DFT results

[r2SCAN meta-GGA] ScAl5N6 (R3, no. 146), V(Al)^× (site 2 of 3), 24-atom supercell: theoretical maximum bandgap in the neighbourhood of the Fermi energy = 2.533 eV, theoretical energy separation between the highest filled and lowest empty states = 0.000 eV